Simulation summary

According to Boltzmann equation in r²SCAN, rock salt SrO (Fm-3m) has a Wigner coherence term as a fraction of the total lattice thermal conductivity at 600 K (r2SCAN, Boltzmann transport) of 3.04 %, a highest-to-lowest directional ratio of lattice thermal conductivity κ_l at 600 K obtained by solving the BTE with r2SCAN force constants of 1.00, a worst-direction phonon thermal conductivity k_ph at 600 K (Boltzmann transport, r2SCAN) of 5.91 W/(m K), an average relative linewidth ⟨Γ/ω⟩ at 600 K from the r2SCAN phonon Boltzmann equation of 6.84 % and an isotropic average of the lattice thermal conductivity at 600 K at the r2SCAN level of 5.91 W/(m K).
At the Boltzmann equation in r²SCAN level, SrZrO3 (Pnma) shows a Wigner coherence term as a fraction of the total lattice thermal conductivity at 600 K (r2SCAN, Boltzmann transport) of 34.39 %, a highest-to-lowest directional ratio of lattice thermal conductivity κ_l at 600 K obtained by solving the BTE with r2SCAN force constants of 1.03, a worst-direction phonon thermal conductivity k_ph at 600 K (Boltzmann transport, r2SCAN) of 2.17 W/(m K), an average relative linewidth ⟨Γ/ω⟩ at 600 K from the r2SCAN phonon Boltzmann equation of 7.27 % and an isotropic average of the lattice thermal conductivity at 600 K at the r2SCAN level of 2.2 W/(m K).